{"compound": "trigonal TiS2", "space_group": "P-3m1", "method": "r2SCAN", "density of states within about 0.2 eV of the Fermi level [states/eV per atom]": 0.100}
{"compound": "cubic LiAg2Bi", "space_group": "Fm-3m", "method": "PBE+D3(BJ)", "remark": "doubtful", "density of states within about 0.2 eV of the Fermi level [states/eV per atom]": 0.171}
{"compound": "hexagonal Cu3Sn", "space_group": "P63/mmc", "method": "LDA", "density of states within about 0.2 eV of the Fermi level [states/eV per atom]": 0.249}
{"compound": "orthorhombic NiGe", "space_group": "Pnma", "system": "-0.8% biaxial strain in the (100) plane", "method": "PBEsol", "density of states within about 0.2 eV of the Fermi level [states/eV per atom]": 0.292, "mean in-plane stress, positive in tension [GPa]": -1.732}